Computed values

When (111) cleavage with B occupying interstitial sites on the fracture plane in Al (space group Fm-3m) (3.63 B per nm² or 1 per 4 primitive cells of the plane, neutral cell, cut between atomic planes 2.30 Å apart) is calculated with r2SCAN+rVV10 on r2SCAN geometries (remark: not checked against measurements), the change in rigid work of separation per B atom relative to the pure crystal is 0.90 eV, the critical stress σc for rigid cleavage, estimated at the r²SCAN peak-stress opening is 15.6 GPa and the relative change in maximum cleavage stress with respect to the pristine crystal, estimated at the separation where the r²SCAN traction peaks is 11.2 %.
We ran r²SCAN on cleavage through a sheet of B on Ga sites in the (10-10) plane of GaN (space group P63mc) (wurtzite structure, 1.51 B per nm² or 1 per 4 primitive cells of the plane, neutral cell, cut between atomic planes 1.84 Å apart, with Ga and N outermost on both sides) (remark: not checked against measurements) and found that its change in rigid work of separation per B atom relative to the pure crystal is 0.20 eV, its σ_max of the rigid traction–separation curve is 38.2 GPa and its relative change in maximum cleavage stress compared with the pristine crystal is 2.2 %.